Relaxed structures from a DFT study of these cases:
- an O vacancy with added NH near the interface of amorphous HfO2 on amorphous SiO2
- an O vacancy near the interface of amorphous HfO2 on amorphous SiO2

They can include metastable forms and reference structures, such as a clean host or a free molecule. Learned potentials proposed many of the starting structures, and made any amorphous part.

A periodic cell (HHf40NO149Si35, charge -2), relaxed in r2SCAN:
226
Lattice="11 0 0 0 11 0 0 0 24.3671" pbc="T T T"
O 7.017 3.707 0.039
Si 7.973 2.39 0.17
Hf 8.02 7.367 0.201
Hf 3.315 10.787 0.213
O 1.181 3.27 0.571
O 0.81 8.748 0.64
O 6.995 1.285 0.899
Hf 4.309 7.615 0.907
O 9.283 2.816 1.065
Hf 10.55 4.627 1.178
O 6.222 8.037 1.209
O 1.64 0.286 1.261
O 9.021 8.728 1.436
O 8.69 5.856 1.541
Hf 7.256 10.118 1.496
Hf 10.805 10.45 1.457
O 3.51 9.335 1.834
O 3.975 0.932 1.855
O 8.966 0.179 1.986
Hf 2.208 2.118 2.09
O 0.641 5.86 2.284
O 4.113 3.402 2.514
O 3.403 6.745 2.467
Hf 5.633 1.995 2.699
O 0.116 1.337 2.873
O 5.842 10.841 2.923
O 7.364 3.034 2.986
O 0.161 9.154 3.048
Hf 9.219 1.913 3.14
O 9.797 4.129 3.228
Hf 1.57 7.626 3.234
Hf 7.864 5.006 3.305
O 7.513 9.141 3.313
O 1.449 3.431 3.421
O 5.955 5.522 3.54
Hf 9.305 8.283 3.477
Hf 3.725 10.486 3.483
Hf 4.018 5.133 3.667
O 2.514 1.015 3.912
O 8.186 0.604 4.374
Hf 0.37 4.97 4.363
O 8.337 6.679 4.42
O 10.889 7.08 4.409
O 2.745 8.794 4.398
O 5.34 1.731 4.619
O 2.173 5.995 4.589
Hf 6.673 10.101 4.877
Hf 1.126 1.97 5.049
O 10.007 2.365 5.183
O 4.685 10.201 5.192
O 3.891 3.906 5.289
O 9.268 9.088 5.353
O 7.606 4.454 5.485
O 6.148 8.175 5.466
O 4.482 6.305 5.551
O 0.298 0.172 5.734
O 1.298 3.886 5.831
Hf 6.564 6.249 5.913
Hf 9.219 0.347 6.093
O 10.173 5.281 6.054
Hf 4.091 8.404 6.093
Hf 9.832 7.278 6.311
Hf 4.489 2.258 6.363
O 2.459 1.693 6.621
Hf 2.798 5.168 6.569
Hf 9.046 3.644 6.666
O 7.297 10.672 6.698
O 0.559 8.013 7.036
O 8.406 1.836 7.169
O 8.076 6.833 7.174
O 2.779 9.758 7.28
Hf 0.833 10.046 7.3
O 4.887 0.62 7.514
O 3.232 7.022 7.474
O 5.967 2.934 7.595
O 5.048 8.832 7.797
O 9.785 10.336 7.775
O 3.479 3.709 7.924
O 0.004 3.073 8.03
O 1.329 5.478 7.993
O 5.844 5.786 8.027
Hf 6.759 0.961 8.272
Hf 1.867 2.285 8.517
O 8.806 4.349 8.551
O 0.903 0.534 8.671
Hf 1.697 7.398 8.768
O 10.008 6.618 8.98
Hf 4.095 10.364 8.957
Hf 5.164 4.07 9.233
Hf 10.875 4.678 9.224
Hf 4.88 7.403 9.199
Hf 7.942 6.215 9.258
O 6.845 7.862 9.39
O 0.514 8.989 9.428
O 3.349 1.295 9.51
O 8.47 1.274 9.636
O 3.196 8.524 9.613
O 6.086 10.505 9.557
Hf 10.082 0.019 9.695
O 3.828 5.806 9.921
O 6.005 2.277 10.054
O 1.426 3.575 10.29
O 6.874 4.728 10.253
O 1.108 6.258 10.446
Hf 7.993 3 10.6
O 9.219 9.476 10.591
Hf 10.416 7.789 10.745
O 9.868 3.793 10.918
O 4.036 3.659 11.008
O 10.929 0.995 11.14
Hf 7.261 8.983 11.072
N 8.508 7.043 11.209
O 5.16 8.271 11.226
O 3.95 10.575 11.274
Hf 4.254 1.666 11.374
Hf 2.646 5.093 11.43
Hf 0.303 2.701 11.929
O 7.342 10.708 12.09
Si 4.263 9.263 12.173
O 2.436 1.954 12.339
O 7.936 2.292 12.394
O 0.369 7.793 12.438
H 9.72 5.837 12.802
O 5.51 1.482 12.866
O 2.946 8.668 12.926
Si 7.063 1.021 12.959
O 1.034 4.386 13.05
O 3.502 5.888 13.04
Si 8.545 6.784 12.975
O 7.239 8.046 12.972
O 5.242 9.611 13.45
Si 1.908 1.441 13.812
O 0.375 1.897 13.778
O 7.674 5.709 13.93
O 2.104 10.873 13.936
Si 10.98 7.601 13.991
O 9.383 7.808 14.049
Si 6.234 8.534 14.152
Si 2.284 9.326 14.262
Si 4.328 5.985 14.415
O 7.512 0.772 14.504
O 9.681 4.098 14.485
Si 0.247 4.632 14.494
O 5.392 7.213 14.519
O 5.018 4.525 14.64
O 0.4 6.22 14.727
O 0.874 8.728 14.745
O 2.829 2.169 14.909
Si 8.344 4.807 15.091
O 7.102 9.266 15.318
O 3.298 9.195 15.522
Si 7.718 10.741 15.704
O 7.223 3.804 15.755
O 3.489 6.234 15.811
O 0.797 3.955 15.875
Si 5.612 3.844 15.988
O 9.26 10.826 16.25
O 4.986 2.373 16.305
O 8.876 5.722 16.339
Si 3.427 1.946 16.384
O 0.325 1.438 16.801
O 3.114 0.447 16.87
O 6.88 0.207 17.008
Si 3.354 9.868 16.976
Si 0.943 2.936 17.112
Si 4.258 6.148 17.24
O 5.074 4.734 17.261
Si 10.052 0.628 17.419
O 2.539 2.851 17.401
O 5.444 7.23 17.478
O 4.8 9.736 17.61
Si 8.936 5.758 17.94
O 2.375 9.062 17.983
Si 6.168 10.329 18.134
O 9.17 1.76 18.207
O 3.178 6.493 18.404
O 0.211 3.404 18.492
O 10.276 6.489 18.477
O 8.759 4.286 18.567
O 7.732 6.567 18.569
O 7.006 9.022 18.598
O 10.467 10.591 18.606
Si 6.471 7.497 18.693
Si 9.702 3.074 19.004
Si 2.616 7.879 19.069
O 5.946 0.263 19.421
O 1.234 7.562 19.776
Si 10.683 7.202 19.868
O 5.842 7.127 20.138
Si 9.906 10.197 20.081
O 3.62 8.43 20.235
O 9.881 8.585 20.171
O 8.417 10.77 20.33
Si 7.002 0.49 20.609
O 9.618 2.899 20.627
O 7.171 2.077 20.769
O 10.451 6.178 21.111
Si 4.665 7.579 21.145
O 10.85 10.873 21.217
Si 8.313 2.863 21.598
O 3.849 6.307 21.723
O 7.748 4.332 21.955
O 6.345 10.908 21.95
O 5.371 8.485 22.305
O 0.933 1.871 22.61
O 5.163 4.261 22.648
Si 0.377 0.328 22.674
Si 10.607 6.596 22.678
O 0.971 7.534 22.671
O 2.545 4.123 22.773
Si 3.825 5.155 22.882
O 8.523 2.074 23.016
Si 6.138 9.735 23.01
O 1.687 10.289 22.978
Si 6.658 4.655 23.128
O 9.362 7.468 23.149
Si 1.932 2.805 23.513
O 6.766 6.178 23.561
Si 1.555 8.695 23.601
O 10.71 5.346 23.713
O 3.161 8.621 23.847
O 7.5 9.36 23.798
O 10.411 0.032 23.903
O 3.089 1.804 24.044
O 5.263 10.331 24.246
O 3.893 5.919 24.293

A periodic cell (HHf40NO149Si35, charge -1, net moment 1 μB), relaxed in r2SCAN:
226
Lattice="11 0 0 0 11 0 0 0 24.3671" pbc="T T T"
O 7.045 3.7 0.071
Si 7.996 2.377 0.193
Hf 8.051 7.359 0.175
Hf 3.337 10.777 0.213
O 1.232 3.273 0.558
O 0.824 8.753 0.595
O 7.015 1.266 0.914
Hf 4.34 7.611 0.904
O 9.314 2.804 1.077
O 1.661 0.288 1.247
Hf 10.603 4.61 1.168
O 6.255 8.014 1.222
O 9.042 8.721 1.414
Hf 10.835 10.436 1.418
O 8.726 5.832 1.498
Hf 7.272 10.094 1.49
O 4 0.908 1.855
O 3.478 9.302 1.861
O 9.002 0.159 1.977
Hf 2.244 2.114 2.072
O 0.659 5.872 2.282
O 4.154 3.387 2.51
O 3.445 6.717 2.465
Hf 5.658 1.966 2.692
O 0.157 1.364 2.874
O 5.848 10.806 2.922
O 7.385 3.016 2.968
O 0.201 9.143 3.015
Hf 9.243 1.888 3.124
O 9.823 4.129 3.224
Hf 7.902 4.978 3.236
Hf 1.626 7.634 3.223
O 7.546 9.143 3.31
O 1.498 3.453 3.399
Hf 9.335 8.276 3.429
Hf 3.744 10.468 3.495
O 5.982 5.502 3.623
Hf 4.017 5.096 3.678
O 2.546 1.011 3.905
Hf 0.391 4.989 4.344
O 8.357 6.662 4.34
O 8.199 0.595 4.369
O 10.927 7.101 4.412
O 2.761 8.774 4.444
O 5.36 1.693 4.612
O 2.198 5.985 4.581
Hf 6.684 10.105 4.873
Hf 1.128 1.973 4.998
O 10.018 2.343 5.152
O 4.692 10.184 5.216
O 3.881 3.879 5.303
O 9.283 9.073 5.317
O 7.656 4.424 5.436
O 6.159 8.164 5.446
O 0.283 0.157 5.646
O 4.484 6.285 5.563
Hf 6.55 6.215 5.748
O 1.289 3.879 5.815
O 10.192 5.303 6.039
Hf 9.195 0.324 6.109
Hf 4.133 8.371 6.128
Hf 4.463 2.187 6.34
Hf 9.851 7.307 6.252
O 2.422 1.63 6.6
Hf 9.102 3.612 6.577
Hf 2.779 5.146 6.587
O 7.313 10.665 6.692
O 8.065 6.803 7.076
O 0.521 8.028 7.104
O 8.443 1.832 7.18
Hf 0.861 10.077 7.18
O 2.806 9.71 7.313
O 4.885 0.588 7.543
O 3.195 7.012 7.462
O 5.89 2.937 7.558
O 9.841 10.227 7.739
O 3.413 3.673 7.93
O 5.102 8.749 7.871
O 0.009 3.047 7.977
O 1.284 5.504 8.012
O 5.861 5.785 8.024
Hf 6.795 1.056 8.309
Hf 1.831 2.231 8.499
O 8.813 4.249 8.483
O 0.883 0.448 8.636
Hf 1.69 7.406 8.789
Hf 4.045 10.354 8.933
Hf 7.81 6.047 8.976
Hf 5.12 3.991 9.232
Hf 10.844 4.628 9.201
O 9.836 6.509 9.169
Hf 4.901 7.368 9.303
O 3.29 1.251 9.512
O 3.196 8.491 9.646
O 0.451 8.909 9.584
O 6.063 10.438 9.605
O 8.457 0.909 9.684
Hf 10.129 10.722 9.722
O 6.923 7.613 9.774
O 3.807 5.775 9.91
O 5.866 2.159 10.071
O 6.863 4.616 10.154
O 1.395 3.528 10.251
Hf 7.994 2.865 10.378
O 1.082 6.253 10.488
O 9.079 9.198 10.684
O 9.852 3.713 10.855
Hf 10.421 7.633 10.884
O 3.984 3.633 11.015
Hf 7.059 9.354 10.964
O 10.896 0.879 11.091
O 5.123 8.317 11.286
O 3.877 10.576 11.271
Hf 4.204 1.653 11.392
Hf 2.6 5.046 11.432
Hf 0.255 2.598 11.857
H 9.087 5.42 11.863
N 8.967 6.43 11.879
Si 4.176 9.29 12.195
O 7.319 10.826 12.202
O 2.355 1.899 12.334
O 7.87 2.377 12.3
O 0.35 7.939 12.567
O 5.441 1.557 12.911
O 1.006 4.35 12.946
Si 7.018 1.194 12.997
O 3.479 5.897 12.998
O 7.263 8.172 12.964
O 2.918 8.683 13.015
Si 8.375 7.004 13.34
O 5.194 9.726 13.415
Si 1.822 1.433 13.82
O 0.293 1.915 13.757
O 1.952 10.86 13.997
Si 0.038 7.628 14.107
Si 6.173 8.666 14.123
O 9.618 4.175 14.251
O 7.677 5.882 14.278
O 9.434 7.809 14.293
Si 0.223 4.577 14.39
Si 4.319 6.045 14.36
O 5.354 7.312 14.415
Si 2.29 9.351 14.366
O 7.475 0.953 14.546
O 5.066 4.615 14.605
O 0.41 6.158 14.629
O 2.765 2.167 14.893
O 0.958 8.654 14.945
Si 8.397 4.746 15.181
O 7.051 9.399 15.272
O 3.374 9.318 15.568
O 3.461 6.293 15.738
Si 7.652 10.877 15.711
O 7.214 3.79 15.781
O 0.688 3.9 15.786
Si 5.593 3.911 15.97
O 4.917 2.465 16.28
O 9.186 10.912 16.27
Si 3.365 2.016 16.378
O 9.17 5.384 16.45
O 0.277 1.464 16.843
O 3.071 0.534 16.924
O 6.793 0.303 17.01
Si 3.341 9.96 17.045
Si 0.867 2.979 17.092
O 5.066 4.837 17.218
Si 4.201 6.221 17.185
O 2.468 2.95 17.36
O 5.316 7.373 17.422
Si 9.988 0.678 17.457
O 4.747 9.852 17.754
Si 8.94 5.723 18.001
O 2.344 9.103 17.987
O 9.124 1.831 18.242
O 7.63 6.588 18.17
Si 6.163 10.405 18.173
O 3.1 6.509 18.34
O 0.128 3.507 18.446
O 10.203 6.558 18.54
O 7.022 9.072 18.521
Si 6.448 7.555 18.562
O 10.385 10.614 18.619
O 8.69 4.366 18.836
Si 2.601 7.898 19.05
Si 9.673 3.12 19.074
O 5.991 0.305 19.482
O 1.228 7.601 19.783
Si 10.683 7.238 19.915
O 5.917 7.146 20.041
Si 9.9 10.221 20.12
O 3.656 8.396 20.191
O 9.882 8.611 20.241
O 8.419 10.777 20.43
Si 7.02 0.53 20.685
O 9.688 2.86 20.687
O 7.211 2.116 20.814
O 10.481 6.175 21.125
Si 4.738 7.567 21.076
O 10.9 10.905 21.197
Si 8.373 2.864 21.646
O 3.955 6.282 21.673
O 7.835 4.34 22.012
O 6.331 10.97 22.022
O 5.424 8.497 22.232
O 0.991 1.88 22.599
Si 0.427 0.341 22.657
O 5.219 4.237 22.654
Si 10.666 6.583 22.688
O 1.033 7.514 22.655
O 2.606 4.123 22.758
Si 3.89 5.153 22.855
Si 6.154 9.726 23.008
O 1.731 10.291 22.956
O 8.553 2.051 23.051
Si 6.704 4.644 23.149
O 9.426 7.458 23.165
Si 1.991 2.81 23.5
O 6.784 6.176 23.56
Si 1.596 8.695 23.572
O 10.776 5.328 23.712
O 3.198 8.626 23.842
O 7.523 9.341 23.781
O 10.452 0.044 23.879
O 3.135 1.799 24.051
O 3.938 5.936 24.259
O 5.285 10.259 24.284

A periodic cell (HHf40NO149Si35), relaxed in r2SCAN:
226
Lattice="11 0 0 0 11 0 0 0 24.3671" pbc="T T T"
O 7.042 3.681 0.074
Si 7.996 2.363 0.174
Hf 8.028 7.354 0.183
Hf 3.3 10.771 0.215
O 1.168 3.269 0.574
O 0.769 8.727 0.569
O 7.024 1.255 0.924
Hf 4.316 7.62 0.894
O 9.312 2.794 1.063
Hf 10.58 4.639 1.175
O 6.233 8.035 1.223
O 1.617 0.272 1.278
O 9.028 8.706 1.448
Hf 10.807 10.383 1.4
O 8.707 5.832 1.517
Hf 7.281 10.092 1.504
O 3.99 0.913 1.847
O 3.466 9.313 1.852
O 9.014 0.158 2.006
Hf 2.226 2.114 2.066
O 0.648 5.889 2.308
O 4.176 3.4 2.496
O 3.438 6.74 2.474
Hf 5.667 1.978 2.671
O 5.851 10.819 2.924
O 0.172 1.424 2.951
O 7.389 3.034 2.979
O 0.203 9.134 3.034
Hf 9.251 1.912 3.124
O 9.83 4.137 3.238
Hf 7.896 4.995 3.262
Hf 1.623 7.632 3.26
O 7.553 9.159 3.345
O 1.533 3.486 3.401
Hf 9.345 8.293 3.508
Hf 3.742 10.48 3.487
Hf 4.049 5.113 3.64
O 5.99 5.536 3.588
O 2.557 1.025 3.902
O 8.212 0.618 4.389
Hf 0.4 4.994 4.366
O 8.352 6.676 4.406
O 10.931 7.097 4.468
O 2.79 8.787 4.452
O 5.409 1.724 4.617
O 2.221 6 4.599
Hf 6.69 10.149 4.874
Hf 1.141 1.999 4.985
O 10.009 2.382 5.204
O 4.7 10.232 5.217
O 3.954 3.922 5.29
O 9.304 9.089 5.395
O 7.632 4.445 5.478
O 6.18 8.22 5.483
O 4.531 6.332 5.585
O 0.313 0.206 5.726
O 1.347 3.885 5.818
Hf 6.611 6.273 5.82
Hf 9.236 0.374 6.107
O 10.201 5.293 6.085
Hf 4.157 8.425 6.117
Hf 4.538 2.261 6.329
Hf 9.866 7.294 6.369
Hf 2.85 5.207 6.547
O 2.518 1.666 6.566
Hf 9.069 3.658 6.631
O 7.322 10.703 6.719
O 0.584 8.113 7.065
O 8.438 1.857 7.213
O 8.067 6.825 7.171
O 2.808 9.792 7.344
Hf 0.858 10.137 7.291
O 4.929 0.636 7.547
O 3.28 7.057 7.5
O 6.002 2.937 7.621
O 9.828 10.379 7.811
O 3.518 3.736 7.905
O 1.339 5.553 7.918
O 5.105 8.864 7.869
O 0.061 3.093 7.984
O 5.907 5.796 8.134
Hf 6.81 1.023 8.255
Hf 1.925 2.308 8.409
O 8.851 4.313 8.58
O 0.934 0.566 8.742
Hf 1.708 7.467 8.732
O 10.005 6.662 8.902
Hf 4.057 10.401 8.945
Hf 10.922 4.711 9.139
Hf 7.938 6.153 9.23
Hf 5.179 4.079 9.252
Hf 4.917 7.427 9.254
O 3.378 1.362 9.522
O 0.478 9.035 9.522
O 3.194 8.547 9.643
O 6.137 10.529 9.6
O 8.502 1.197 9.695
O 6.899 7.787 9.653
Hf 10.155 10.867 9.775
O 3.89 5.808 9.923
O 6.035 2.257 10.104
O 1.53 3.584 10.154
O 6.913 4.651 10.262
O 1.123 6.245 10.354
Hf 8.077 2.983 10.583
O 9.114 9.34 10.647
Hf 10.423 7.676 10.765
O 9.989 3.684 10.873
Hf 7.087 9.387 10.961
O 4.018 3.692 11.099
O 10.859 0.874 11.311
N 8.801 6.546 11.319
O 5.109 8.368 11.263
O 4.005 10.66 11.264
Hf 4.304 1.724 11.4
Hf 2.675 5.188 11.435
Hf 0.513 2.637 11.662
Si 4.199 9.354 12.197
O 7.383 10.911 12.187
O 2.423 1.754 12.405
O 0.49 7.564 12.405
O 8.028 2.478 12.518
O 1.184 4.343 12.822
O 7.222 8.119 12.836
O 5.549 1.649 12.934
Si 8.351 6.883 12.89
O 2.826 8.927 12.934
O 3.518 6.089 13.004
Si 7.098 1.218 13.068
O 5.23 9.678 13.448
H 9.077 3.216 13.651
O 0.402 2.343 13.817
O 7.734 5.684 13.839
Si 1.764 1.39 13.865
Si 0.033 7.296 13.917
O 9.435 7.595 13.896
O 1.347 10.849 13.987
Si 6.266 8.625 14.097
O 9.501 3.864 14.298
Si 0.337 4.173 14.296
Si 2.023 9.4 14.273
Si 4.328 6.116 14.392
O 0.193 5.804 14.485
O 5.48 7.282 14.523
O 7.561 0.944 14.6
O 4.952 4.617 14.591
O 0.896 8.364 14.78
O 2.785 1.861 14.99
Si 8.29 4.811 15.072
O 7.237 9.355 15.173
O 3.094 9.578 15.46
O 7.136 3.88 15.717
Si 7.833 10.801 15.695
O 3.455 6.376 15.757
O 0.667 3.838 15.855
Si 5.515 3.907 15.94
O 4.953 2.415 16.241
O 9.399 10.859 16.157
O 9.05 5.566 16.263
Si 3.424 1.933 16.475
O 0.425 1.387 16.876
Si 3.398 9.964 16.985
O 7.089 0.169 17.073
O 3.19 0.541 17.232
Si 0.941 2.924 17.155
O 4.97 4.782 17.202
Si 4.118 6.171 17.232
O 4.959 9.784 17.23
O 2.549 2.979 17.349
Si 10.103 0.603 17.427
O 5.224 7.286 17.595
Si 8.926 5.721 17.882
O 2.533 9.039 17.971
Si 6.208 10.286 18.074
O 9.211 1.762 18.158
O 7.579 6.482 18.201
O 2.982 6.401 18.363
O 0.206 3.416 18.515
O 10.177 6.541 18.476
O 8.75 4.282 18.572
O 6.955 8.951 18.604
O 10.431 10.535 18.601
Si 6.411 7.433 18.673
Si 9.69 3.062 19.01
Si 2.606 7.839 19.059
O 5.885 0.196 19.363
O 1.173 7.678 19.723
Si 10.644 7.23 19.867
Si 9.852 10.186 20.086
O 5.939 7.019 20.166
O 3.683 8.3 20.192
O 9.801 8.576 20.208
O 8.363 10.771 20.279
Si 6.93 0.451 20.57
O 9.563 2.853 20.618
O 7.103 2.037 20.758
O 10.466 6.17 21.086
Si 4.725 7.484 21.141
O 10.803 10.879 21.202
Si 8.255 2.812 21.59
O 3.888 6.229 21.713
O 6.293 10.845 21.909
O 7.712 4.285 21.96
O 5.385 8.414 22.31
O 0.92 1.867 22.6
O 0.99 7.523 22.617
Si 0.359 0.326 22.651
O 5.154 4.202 22.726
Si 10.627 6.583 22.659
O 2.535 4.106 22.781
Si 3.826 5.118 22.907
O 1.674 10.289 22.947
O 8.489 2.028 23.009
Si 6.124 9.694 23
O 9.376 7.445 23.139
Si 6.655 4.616 23.161
Si 1.91 2.796 23.513
O 6.77 6.145 23.582
Si 1.553 8.689 23.551
O 10.747 5.345 23.707
O 3.15 8.628 23.843
O 7.496 9.347 23.794
O 10.396 0.029 23.883
O 3.054 1.798 24.084
O 5.239 10.292 24.232
O 3.88 5.924 24.297

A periodic cell (HHf40NO149Si35), relaxed in r2SCAN:
226
Lattice="11 0 0 0 11 0 0 0 24.3671" pbc="T T T"
O 7.046 3.695 0.089
Si 7.996 2.373 0.203
Hf 8.051 7.353 0.178
Hf 3.334 10.762 0.23
O 1.221 3.268 0.578
O 0.83 8.733 0.609
O 7.019 1.261 0.937
Hf 4.344 7.599 0.912
O 9.312 2.798 1.098
Hf 10.606 4.604 1.173
O 6.257 8.01 1.236
O 1.658 0.27 1.282
O 9.051 8.717 1.421
Hf 10.832 10.411 1.417
O 8.728 5.836 1.526
Hf 7.269 10.083 1.49
O 4.002 0.894 1.877
O 3.469 9.286 1.878
O 9.006 0.145 1.993
Hf 2.248 2.103 2.079
O 0.665 5.859 2.298
O 4.165 3.378 2.528
O 3.451 6.705 2.481
Hf 5.661 1.954 2.706
O 0.158 1.367 2.918
O 5.847 10.79 2.939
O 7.381 3.014 2.991
O 0.202 9.131 3.03
Hf 9.239 1.877 3.124
O 9.824 4.115 3.248
Hf 7.909 4.97 3.243
Hf 1.629 7.623 3.225
O 7.542 9.115 3.309
O 1.509 3.445 3.417
Hf 9.339 8.266 3.429
Hf 3.737 10.455 3.506
O 5.988 5.5 3.648
Hf 4.022 5.088 3.681
O 2.55 1.004 3.926
O 8.178 0.58 4.375
Hf 0.396 4.975 4.351
O 8.359 6.654 4.374
O 10.923 7.085 4.418
O 2.761 8.754 4.464
O 5.357 1.686 4.636
O 2.202 5.972 4.599
Hf 6.682 10.076 4.858
Hf 1.123 1.957 5.002
O 10.003 2.308 5.181
O 4.694 10.166 5.225
O 3.89 3.874 5.321
O 9.274 9.079 5.326
O 7.65 4.41 5.463
O 6.154 8.151 5.46
O 4.486 6.274 5.588
O 0.291 0.142 5.697
Hf 6.553 6.203 5.748
O 1.289 3.86 5.832
Hf 9.209 0.318 6.083
O 10.189 5.279 6.055
Hf 4.126 8.357 6.128
Hf 9.831 7.282 6.242
Hf 4.457 2.192 6.345
O 2.433 1.625 6.618
Hf 9.089 3.596 6.594
Hf 2.773 5.141 6.589
O 7.302 10.624 6.707
O 8.058 6.784 7.099
O 0.486 8.016 7.118
O 8.382 1.809 7.161
Hf 0.83 10.057 7.248
O 2.78 9.702 7.343
O 4.886 0.547 7.533
O 3.178 7.006 7.468
O 5.932 2.871 7.59
O 9.8 10.286 7.77
O 3.44 3.67 7.936
O 5.086 8.743 7.888
O 0.004 3.03 8.001
O 1.284 5.483 8.038
O 5.86 5.754 8.068
Hf 6.768 0.951 8.223
Hf 1.836 2.23 8.499
O 8.801 4.226 8.508
O 0.886 0.453 8.699
Hf 1.678 7.396 8.792
Hf 4.022 10.322 8.946
Hf 7.824 6.042 9.005
Hf 5.128 3.995 9.234
Hf 10.839 4.615 9.217
O 9.844 6.497 9.192
Hf 4.903 7.353 9.316
O 3.332 1.259 9.5
O 8.434 1.086 9.641
O 0.436 8.939 9.562
O 6.087 10.438 9.601
O 3.186 8.471 9.663
Hf 10.092 10.774 9.737
O 6.925 7.618 9.78
O 3.811 5.763 9.92
O 5.977 2.187 10.045
O 6.881 4.612 10.199
O 1.392 3.523 10.267
Hf 7.982 2.882 10.549
O 1.087 6.27 10.511
O 9.06 9.232 10.665
O 9.838 3.724 10.91
Hf 10.427 7.665 10.888
O 4.002 3.617 11.005
Hf 7.044 9.339 11.002
O 10.811 0.905 11.139
O 5.12 8.303 11.287
O 3.881 10.561 11.262
Hf 4.201 1.645 11.384
Hf 2.608 5.048 11.441
Hf 0.279 2.609 11.892
H 9.137 5.463 11.872
N 8.97 6.466 11.878
Si 4.177 9.279 12.2
O 7.361 10.877 12.164
O 2.374 1.881 12.331
O 7.861 2.428 12.422
O 0.335 7.989 12.573
O 5.441 1.548 12.898
Si 7.009 1.18 13.04
O 1.025 4.351 12.961
O 3.494 5.885 12.998
O 7.276 8.19 12.98
O 2.934 8.669 13.033
Si 8.388 7.017 13.355
O 5.226 9.729 13.392
Si 1.856 1.426 13.836
O 0.327 1.905 13.772
O 2.001 10.856 13.996
Si 0.045 7.652 14.118
Si 6.173 8.662 14.144
O 9.638 4.187 14.253
O 7.69 5.884 14.276
O 9.442 7.818 14.314
Si 0.241 4.594 14.408
Si 4.327 6.033 14.368
O 5.355 7.308 14.406
Si 2.315 9.346 14.387
O 7.447 0.917 14.576
O 5.08 4.609 14.609
O 0.43 6.177 14.615
O 2.798 2.176 14.891
O 0.97 8.669 14.957
Si 8.411 4.75 15.188
O 7.043 9.382 15.303
O 3.403 9.307 15.581
O 3.468 6.287 15.74
O 7.228 3.79 15.78
O 0.704 3.911 15.797
Si 7.652 10.854 15.754
Si 5.607 3.909 15.981
O 4.936 2.46 16.291
O 9.193 10.908 16.283
Si 3.383 2.014 16.387
O 9.183 5.391 16.452
O 0.281 1.467 16.845
O 3.076 0.527 16.912
O 6.802 0.29 17.05
Si 0.876 2.98 17.104
Si 3.349 9.955 17.06
O 5.074 4.837 17.222
Si 4.202 6.218 17.193
O 2.479 2.945 17.364
O 5.312 7.373 17.432
Si 9.998 0.679 17.47
O 4.747 9.855 17.782
Si 8.943 5.723 18.006
O 2.345 9.097 17.99
O 7.626 6.58 18.165
Si 6.163 10.396 18.212
O 9.134 1.831 18.253
O 3.094 6.501 18.342
O 0.138 3.507 18.456
O 10.202 6.562 18.547
Si 6.446 7.542 18.576
O 7.018 9.06 18.552
O 10.394 10.614 18.631
O 8.697 4.364 18.838
Si 9.682 3.121 19.084
Si 2.6 7.891 19.055
O 5.988 0.298 19.518
O 1.229 7.599 19.793
Si 10.683 7.237 19.923
O 5.914 7.123 20.053
Si 9.905 10.219 20.131
O 3.659 8.385 20.195
O 9.882 8.61 20.254
O 8.427 10.78 20.446
Si 7.028 0.532 20.709
O 9.695 2.865 20.698
O 7.217 2.118 20.83
O 10.481 6.17 21.132
Si 4.739 7.558 21.084
O 10.91 10.897 21.209
Si 8.381 2.867 21.658
O 3.955 6.28 21.695
O 7.842 4.34 22.033
O 6.346 10.978 22.054
O 5.427 8.497 22.236
O 0.997 1.872 22.617
Si 0.432 0.334 22.667
O 5.22 4.229 22.668
Si 10.667 6.577 22.693
O 1.036 7.504 22.665
O 2.607 4.115 22.78
Si 3.892 5.146 22.87
Si 6.153 9.722 23.018
O 1.735 10.284 22.98
O 8.561 2.051 23.066
Si 6.704 4.637 23.163
O 9.428 7.452 23.176
Si 1.987 2.806 23.52
O 6.781 6.168 23.581
Si 1.601 8.681 23.582
O 10.773 5.324 23.724
O 7.521 9.333 23.797
O 10.455 0.034 23.889
O 3.203 8.616 23.856
O 3.12 1.799 24.103
O 3.94 5.923 24.279
O 5.284 10.251 24.302
